Compound  Space group  System  Theory  Remark  Mean nearest-neighbour distance [angstrom]  Vertical distance between the film's topmost and bottommost nuclei [angstrom]  Minimum atomic pair distance r_min [angstrom]
hexagonal Zn6La2Ge3 (10-10) surface  P-62m  19.7 Å thin film  r2SCAN meta-GGA  -  2.640  18.42  2.467
orthorhombic IrV2WO8 (010) surface  Imm2  9.9 Å thin film  GGA-PBEsol  -  1.883  9.164  1.791
tetragonal SnCuAg2Te4 (100) surface  I-42m  6.1 Å thin film  GGA-PBEsol  -  2.686  6.548  2.616
MgLaSc2Pd4  R-3m  (11-20) surface, 6.8 Å film  r2SCAN meta-GGA  -  2.717  4.788  2.641
orthorhombic TiZrN (100) surface  Pmmn  9.5 Å thin film  r2SCAN meta-GGA  -  2.088  7.805  2.026
monoclinic SrGeSe3 (001) surface  C2/m  9.4 Å thin film  r2SCAN meta-GGA  -  2.490  7.453  2.290
rhombohedral AgKF6 (11-20) surface  R-3m  3.8 Å thin film  HSE06 hybrid DFT  -  2.002  2.608  1.882
tetragonal Al5Sc4Ba (110) surface  P4/mmm  9.8 Å thin film  r2SCAN meta-GGA  -  2.963  8.864  2.876
Sn2Zr3Se8  C2/m  (110) surface, 20.0 Å film  HSE06 hybrid DFT  -  2.642  18.16  2.514
Hf3SiC  Cmcm  (110) surface, 9.7 Å film  r2SCAN meta-GGA  -  2.303  8.611  2.091
tetragonal CdLi2SiS4 (100) surface  I-4  14.0 Å thin film  HSE06 hybrid DFT  -  2.237  13.77  2.076
K2SCl6  C2/m  (001) surface, 11.1 Å film  r2SCAN meta-GGA  -  2.544  8.342  2.302
cubic ZnAu2Sc (110) surface  Fm-3m  6.9 Å thin film  r2SCAN meta-GGA  -  2.773  4.654  2.760
SnGe2SeTe2  Cm  (010) surface, 8.4 Å film  GGA-PBEsol  doubtful: the k-mesh, or the interpolation on it, may be too coarse  2.767  6.670  2.629
orthorhombic NiLaGe2 (010) surface  Pnma  10.5 Å thin film  r2SCAN meta-GGA  -  2.526  8.606  2.328
orthorhombic Al2Ru3Ti (010) surface  Cmmm  6.3 Å thin film  r2SCAN meta-GGA  -  2.578  4.181  2.573